Crystal & Symmetry & System & Theory & Result \\
\hline
Ru$_6$CoAg & P4/mmm & Co-site Ni, site fraction 1/4 & DFT-r2SCAN & lattice constant a 3.777 Å; unit-cell edge length c 7.580 Å; average nearest-neighbor distance at the 12-coordinate dopant site 2.637 Å; ΔV$_{atom}$/V$_{atom}$ 0.151 % \\
YPt$_6$Ga & P4/mmm & neutral Ga-on-Y antisite, supercell size: 32 atoms & DFT-PBEsol & density of states within about 0.4 eV of the Fermi energy 0.579 states/eV per atom \\